Calculated properties

We ran PBE+D3(BJ) on a 2D form of BO2N [Pmm2, no. 25] (1L) (remark: doubtful) and found that its ionisation energy is 7.51 eV.
We ran PBEsol on the (100) facet of disilver sulfide (Ag2S) [Cmcm, no. 63] (t_film = 9.3 Å) and found that its surface energy σ is 0.32 J m⁻².
We ran LDA on Co3IrC [Pm-3m, no. 221] and found that its D(E) averaged from about 0.4 eV below to about 0.4 eV above EF is 1.557 states/eV per atom, its spin polarisation in the vicinity of the Fermi level is -15.49 % and its largest local magnetic moment (spin contribution) is 0.508 μ_B.
When an InAuPdSn(11-20) slab [P3m1, no. 156] (t_film = 8.4 Å) is calculated with r²SCAN (remark: doubtful: it includes the strain energy of another functional's geometry), the surface energy σ is 0.91 J m⁻².
When a L10 NiFe(101) slab [P4/mmm, no. 123] (t_film = 8.2 Å) is calculated with PET-OMat-S (machine-learned potential), the surface energy σ is 2.15 J m⁻².
When an Au substitutional on Be in beryllium difluoride (BeF2) [P6222, no. 180] (sublattice concentration 1/9) is calculated with PBEsol, the M_tot per cell is 1 μ_B and the largest local magnetic moment (spin contribution) is 0.545 μ_B.
We ran LDA on a B substitutional on C in HfZrCN [R3m, no. 160] (sublattice concentration 1/7) (remark: doubtful: it includes the strain energy of another functional's geometry) and found that its substitutional energy is 1.05 eV.
We ran SCAN on La2Pd3IrGe4 [P4mm] and found that its D(E) averaged from about 0.4 eV below to about 0.4 eV above EF is 0.538 states/eV per atom.
We ran PBEsol on Cs2PdF6 [Fm-3m, no. 225] and found that its E_f is -2.15 eV atom⁻¹.
We ran PBE on InGa5N6 [Pm, no. 6] and found that its length of lattice vector a is 5.682 angstrom, its lattice constant b is 3.271 angstrom and its unit-cell parameter c is 8.034 angstrom.
When MgY2 [R32, no. 155] is calculated with PBEsol, the length of lattice vector a is 5.913 angstrom and the unit-cell parameter c is 16.76 angstrom.
We ran PET-OMat-S (machine-learned potential) on CsRbMg2Br3I3 [P-6m2, no. 187] and found that its V/N is 39.5 Å³ per atom.
We ran PBEsol on a neutral missing C atom in LaLuCO [R3m, no. 160] (supercell of 28 atoms) and found that its average displacement of first-nearest-neighbor atoms away from the defect site is 0.088 angstrom and its maximum change in position of a host atom is 0.167 angstrom.
When a MgHfTiO5(100) slab [C2/m, no. 12] (t_film = 10.0 Å) is calculated with PBEsol+U (remark: doubtful: it includes the strain energy of another functional's geometry), the surface energy σ is 1.45 J m⁻².
We ran PBEsol on a Na2Be2O3(001) slab [P21/c, no. 14] (t_film = 9.8 Å) and found that its ionisation energy is 4.74 eV.
We ran PBEsol on InAl3Sb4 [Pmm2, no. 25] and found that its V/N is 30.9 Å³ per atom.
We ran PBEsol on LiCa4GaAs4 [Cm, no. 8] and found that its computed Eg is 0.19 eV.
We ran LDA on a neutral Pb interstitial in PbCdSnTe3 [P3m1] (24-atom cell, from the pure elements) (remark: doubtful) and found that its formation enthalpy is 1.47 eV.
We ran PBE on Pd2Pt2Al3Ge [P1] (remark: doubtful: it includes the strain energy of another functional's geometry) and found that its energy of mixing ΔE_mix (reference states: Pd4Al3Ge and Pt4Al3Ge, both in space group R3) is -16.00 meV atom⁻¹.
We ran r²SCAN on a neutral O interstitial in rutile SnO2 [P42/mnm] (24-atom cell, O-rich) and found that its formation enthalpy is 2.55 eV.
When a Cs2Au2Br3Cl3(110) slab [Fmm2, no. 42] (t_film = 8.0 Å) is calculated with PBE (remark: doubtful: the k-mesh, or the interpolation on it, may be too coarse), the E_vac − E_CBM is 5.26 eV.
When Sn2PbGe3Si4 [Pm] is calculated with PET-MAD-S 1.6 (machine-learned potential), the vt (polycrystal) is 2.528 km s⁻¹ and the Debye temperature (elastic) is 283.6 K.
We ran PBEsol on a S substitutional on P in Ga4PN3 [P-43m, no. 215] (sublattice concentration 1/4) and found that its length of lattice vector a is 4.740 angstrom, its ⟨dNN⟩ (dopant site, 4-fold coordination) is 2.285 angstrom and its per-atom volume change ΔV/V0 is -0.136 %.
We ran MACE-MPA-0 (machine-learned potential) on YBiGa2O6 [R3] and found that its bulk modulus is 123 GPa.
We ran PW91 on the (010) surface of SnGeO4 [Cmmm] (13.1 Å film) and found that its ionisation energy is 7.37 eV.
Experimentally, Nb2O5 (phase not stated) has an electron affinity of 4.25 eV (from conduction band minimum versus vacuum). When the (010) facet of diniobium pentoxide (Nb2O5) [Pmmn, no. 59] (t_film = 6.4 Å) is calculated with LDA, the E_vac − E_CBM is 4.40 eV.
In the lab, MgO (Fm-3m) shows a band gap of 7.8 eV (direct). We ran r²SCAN on B1 magnesium monoxide and found that its computed width of the largest electronic gap close to EF is 5.358 eV and its computed energy separation between the highest filled and lowest empty states is 5.358 eV.
When an InAlCTe(11-20) slab [R3m, no. 160] (t_film = 5.8 Å) is calculated with PBEsol, the computed Eg is 0.36 eV.
When a neutral missing S atom (site 1 of 2) in a sheet of W4S3O5 (supercell of 36 atoms) is calculated with PBEsol (remark: doubtful), the E_vac − E_CBM is 4.39 eV.
When an Al substitutional on Ni in NiCuSb2 [P-3m1, no. 164] (x_Al = 11.1%) is calculated with PBEsol, the D(E) averaged from about 0.4 eV below to about 0.4 eV above EF is 0.400 states/eV per atom.
When neutral interstitial C in Si3CGe2 [P3m1, no. 156] (supercell of 24 atoms) is calculated with LDA, the D(E) averaged from about 0.4 eV below to about 0.4 eV above EF is 0.226 states/eV per atom.
When an orthorhombic Ag3Sn(100) slab (t_film = 9.6 Å) is calculated with PBE, the E_vac − EF is 4.44 eV.